formula & symmetry & theory & result \\
\hline
HgSnSe$_{3}$ (mercury tin selenide) & P3m1 & PBE+D3(BJ) & density of states within about 0.2 eV of the Fermi level 0.517 states/eV per atom \\
Li-Pd-Al compound LiPdAl$_{2}$ & Fm$\bar{3}$m & GGA-PBEsol & density of states within about 0.2 eV of the Fermi level 0.223 states/eV per atom; mean Fermi velocity 10.73 10⁵ m/s; Drude plasma energy (mean over directions) 7.109 eV; resistivity times mean free path, ρλ (mean over directions) 10.75 10⁻¹⁶ Ω m² \\